{"formula": "amorphous InGaZnO₄ generated with a cooling rate of 3 K/ps", "case": "O atom (neighbours Ga at 1.88 Å (which has 4 O), Ga at 1.89 Å (3 O), Ga at 1.92 Å (4 O); 3.01 Å from the defect) at an O vacancy (charge 0; the missing O was bonded to 1 In and 2 Ga; nearest metals Ga at 1.7 Å, In at 1.9 Å, Ga at 2.4 Å, In at 3.3 Å and Ga at 3.4 Å)", "xc": "DFT-r2SCAN", "remark": "not checked against measurements; a learned potential made the glass; with the core hole its sign may differ", "initial-state O 1s binding-energy shift (relative to its element's mean in the defect-free film) [eV]": 0.04, "initial-state O 1s binding-energy shift (relative to the same atom without the defect) [eV]": -0.47}